Crystal & Symmetry & Case & Functional & Remark & net magnetic moment μ [μB per atom] \\
\hline
Ni3Co7 & C2/m & on the lattice of Ni3Cu7 & PBEsol & - & 1.37 \\
Ni$_3$MnSc$_2$ & Cmmm & +1.6% uniaxial deformation along [001], cell otherwise fixed & r2SCAN & - & 0.74 \\
Pd$_6$CoFe & P4/mmm & (001) in-plane biaxial strain of -0.75% & HSE06 & - & 0.98 \\
FeNi9Zn2 & P4/mmm & -3% biaxial strain in the (001) plane & GAM & - & 0.60 \\
Ni$_9$ScY$_2$ & R-3m & - & r2SCAN & - & 0.17 \\
GaCoFeV & F-43m & +1.6% uniaxial deformation along [001], cell otherwise fixed & WC & - & 0.24 \\
Co6Cu2AgAl6 & Fmmm & - & r2SCAN & - & 0.54 \\
MnFe3Ni12 & P4/mmm & -0.5% uniaxial strain along [110] & r2SCAN & - & 1.34 \\
Ba2PrRuO6 & I4/mmm & - & HSE12s & - & 0.30 \\
CrMgF$_5$ & C2/c & - & vdW-DF-C09 & - & 0.43 \\
IrNi5 & P-62m & +0.75% biaxial strain in the (0001) plane & rMS-RPBEl & - & 0.71 \\
V$_9$O$_{17}$ & P-1 & (001) in-plane biaxial strain of +1.5% & PBEsol & - & 0.42 \\
CoUP$_2$ & P4/nmm & - & LDA+SOC & - & 0.21 \\
NiKSbBr$_2$Cl$_4$ & C2 & - & HSE06 & - & 0.22 \\
VZrS$_2$ & Pmma & - & HSE06 & - & 0.43 \\
Cu$_3$Ag$_4$Co & P3m1 & (10-10) in-plane biaxial strain of +1.5% & SCAN+rVV10 & - & 0.22 \\
TiFe2In & P4/mmm & spins up-up-down-down & PBEsol & - & 0.00 \\
CoIr$_2$W & I4/mmm & parallel spin configuration & WC & - & 0.34 \\
Ag$_2$Co$_3$Rh & Amm2 & - & HISS & - & 1.25 \\
Cr$_3$Ti$_2$Hf$_2$N$_7$ & R3m & pressure: 6 GPa & TM & - & 0.42 \\
Mn2Li5Ga & Pbam & on the lattice of Mn2Ag5Ga & PBEsol & - & 0.00 \\
Hf2CrMn & Fm-3m & -1% uniaxial strain along [111] & PBEsol & - & 0.63 \\
CuMn$_2$C & R-3m & - & optB86b-vdW & - & 1.20 \\
Fe$_6$SiGe & P4/mmm & spin-polarized, FM & PBEsol+SOC & - & 1.25 \\
In$_2$Au$_3$Co$_3$ & Pm & - & r2SCAN & - & 0.00 \\
VSe$_5$ & Cmcm & spin-polarized, FM & HSE06+D3(BJ) & - & 0.16 \\
Bi$_4$CrTe$_7$ & C2/m & - & r2SCAN & - & 0.33 \\
MnCuO$_2$ & P-1 & uniaxial [100] strain of -2% & PBEsol & - & 0.00 \\
NiCo$_2$Lu & P4/mmm & - & r2SCAN & doubtful: it relaxed to a cell whose proportions differ from the given one's by over 8% & 0.68 \\
Hf$_2$UO$_6$ & C2/m & - & PBEsol+SOC & - & 0.18 \\
Co$_2$NbMg & Fm-3m & - & LDA & - & 0.06 \\
Ti2Fe2Rh2ZnAl & P-4m2 & - & PBEsol & - & 0.04 \\